{"compound": "Sr3InAlO6", "space_group": "R-3c", "method": "HSE06", "calculated minimum vertical gap between the valence and conduction bands [eV]": 4.62, "calculated band gap in the presence of spin-orbit coupling [eV]": 4.46}
{"compound": "NASICON-type RbTi₂(PO₄)₃", "method": "r2SCAN", "abs(CQ) for Ti [MHz]": 4.65, "highest-frequency Ti NQR line [MHz]": 0.995, "electric field gradient Vzz at P [×10²¹ V/m²]": -0.76, "ηQ(P)": 0.62}
{"compound": "TiO", "space_group": "P-62m", "method": "r2SCAN+U", "Ti 3d orbital occupancy per atom": 2.6, "band center ε_3d − EF of occupied Ti states [eV]": -3.12, "O 2p orbital occupancy per atom": 4.9, "band center ε_2p − EF of occupied O states [eV]": -7.02}
{"compound": "Ba₂CdPuO₆", "space_group": "P2₁/c", "method": "r2SCAN+U", "net magnetic moment μ [μB/atom]": 0.0}
{"compound": "YPd3Sn2", "space_group": "P63/mmc", "method": "r2SCAN", "L* value": 76, "redness (a*)": 1, "CIELAB b* (+ yellow, − blue)": 6, "chroma (C*ab)": 7}
{"compound": "FeCoIr", "space_group": "I4mm", "method": "r2SCAN", "interband contribution to ε2 at 3 eV": 21, "interband contribution to ε2 at 5 eV": 7.7}
{"compound": "Zr₃Ge₂", "space_group": "P4/mbm", "method": "r2SCAN", "σ_abs/V for a small spherical nanoparticle in water at λ = 400–700 nm [μm²/μm³]": 14, "σ_abs/V for a small spherical nanoparticle in water at λ = 700–1350 nm [μm²/μm³]": 6.2}
{"compound": "Ba₂IrGa₇", "space_group": "P-4m2", "method": "r2SCAN", "DOS(EF) [per eV per atom]": 0.37}
{"compound": "Sc₆Ni₁₃Ga₄", "space_group": "Im-3m", "method": "r2SCAN", "Sc-3d N(EF) per eV per Sc atom": 0.43, "Ni-3d N(EF) per eV per Ni atom": 0.36, "Ga-4s N(EF) per eV per Ga atom": 0.039, "Ga-4p N(EF) per eV per Ga atom": 0.43}
{"compound": "TlInRe₂O₈", "space_group": "P-3m1", "method": "r2SCAN", "formation energy per atom [eV per atom]": -1.6}
{"compound": "ScRu₂Sn", "space_group": "Fm-3m", "method": "r2SCAN", "DOS at the Fermi level (SOC included) [per eV per atom]": 0.89}
{"compound": "Ti3Nb2B6", "space_group": "Cmmm", "method": "r2SCAN", "Ti-3d N(EF) per eV per Ti atom": 0.64, "Nb-4d N(EF) per eV per Nb atom": 0.53, "B-2p N(EF) per eV per B atom": 0.066}